{"formula": "the gas-phase dissociative ionization e⁻ + Al(iBu) → Al⁺ + iBu + 2 e⁻", "xc": "B2GP-PLYP-D3(BJ)//ωB97X-D3(BJ)", "remark": "not checked against measurements", "thermochemical threshold E_th(0 K) [eV]": 8.64}
{"formula": "EI fragmentation SnCl4(OH2) + e⁻ → [H2O]⁺ + SnCl4 + 2e⁻ (gas phase)", "xc": "r2SCAN-D4//ωB97X-D3(BJ)", "remark": "not checked against measurements", "thermochemical threshold E_th(0 K) [eV]": 12.66}
{"formula": "SiF(OSiH3) + F⁻ channel of DEA to gaseous SiF2(OSiH3)", "xc": "r2SCAN-D4//ωB97X-D3(BJ)", "remark": "not checked against measurements", "thermochemical threshold E_th(0 K) [eV]": 1.55}
{"formula": "gas-phase ion-pair formation e⁻ + Si(iBu)Cl3 → Si(iBu)Cl2⁺ + Cl⁻ + e⁻", "xc": "PBE0-D3(BJ)//ωB97X-D3(BJ)", "remark": "not checked against measurements", "thermochemical threshold E_th(0 K) [eV]": 8.09}
{"formula": "LaO + F⁻ channel of DEA to gaseous LaOF", "xc": "r2SCAN-D4//ωB97X-D3(BJ)", "remark": "not checked against measurements", "thermochemical threshold E_th(0 K) [eV]": 2.91}
{"formula": "gas-phase dissociative electron attachment e⁻ + GaCl2(dmae) → GaCl(dmae) + Cl⁻", "case": "dmae: 2-dimethylaminoethoxo", "xc": "B2GP-PLYP-D3(BJ)//ωB97X-D3(BJ)", "remark": "not checked against measurements", "thermochemical threshold E_th(0 K) [eV]": 1.06}
{"formula": "MnO2 + F⁻ channel of DEA to gaseous MnO2F", "xc": "PBE0-D3(BJ)//ωB97X-D3(BJ)", "remark": "not checked against measurements; a ground state's spin is unsure", "thermochemical threshold E_th(0 K) [eV]": 0.98}
{"formula": "PF3⁻ + RuH(PF3)2 fragmentation channel in DEA to gaseous RuH(PF3)3", "xc": "B2GP-PLYP-D3(BJ)//ωB97X-D3(BJ)", "remark": "not checked against measurements", "thermochemical threshold E_th(0 K) [eV]": 2.16}
{"formula": "gas-phase dissociative ionization e⁻ + PtHMe3 → PtHMe2⁺ + CH3 + 2 e⁻", "xc": "ωB97M-V//ωB97X-D3(BJ)", "remark": "not checked against measurements", "thermochemical threshold E_th(0 K) [eV]": 8.72}
{"formula": "gas-phase dissociative electron attachment e⁻ + GaMe(tBu) → GaMe + tBu⁻", "xc": "PBE0-D3(BJ)//ωB97X-D3(BJ)", "remark": "not checked against measurements", "thermochemical threshold E_th(0 K) [eV]": 1.17}
{"formula": "electron-impact fragmentation of RhCl(OH) gas into the positive ion RhCl⁺ and the negative ion OH⁻", "xc": "r2SCAN-D4//ωB97X-D3(BJ)", "remark": "not checked against measurements", "thermochemical threshold E_th(0 K) [eV]": 10.37}
{"formula": "gas-phase dissociative ionization e⁻ + Hf(MeCp)(NMe2)2 → Hf(NMe2)2 + MeCp⁺ + 2 e⁻", "xc": "B2GP-PLYP-D3(BJ)//ωB97X-D3(BJ)", "remark": "not checked against measurements; a ground state's spin is unsure", "thermochemical threshold E_th(0 K) [eV]": 12.15}
{"formula": "gas-phase dissociative ionization e⁻ + MoCp2(OH) → MoCp(OH)⁺ + Cp + 2 e⁻", "xc": "ωB97M-V//ωB97X-D3(BJ)", "remark": "not checked against measurements", "thermochemical threshold E_th(0 K) [eV]": 9.41}
{"formula": "gas-phase dissociative electron attachment e⁻ + TiCl(NMe2) → TiCl + NMe2⁻", "xc": "PBE0-D3(BJ)//ωB97X-D3(BJ)", "remark": "not checked against measurements", "thermochemical threshold E_th(0 K) [eV]": 3.07}
{"formula": "dissociative ionization of gaseous CdCl by electron impact to give Cd + Cl⁺ + 2 e⁻", "xc": "CCSD(T)//ωB97X-D3(BJ)", "remark": "not checked against measurements", "thermochemical threshold E_th(0 K) [eV]": 14.70}
{"formula": "gas-phase dissociative ionization e⁻ + Nb(OEt) → Nb + OEt⁺ (rearranged) + 2 e⁻", "xc": "B2GP-PLYP-D3(BJ)//ωB97X-D3(BJ)", "remark": "not checked against measurements", "thermochemical threshold E_th(0 K) [eV]": 10.61}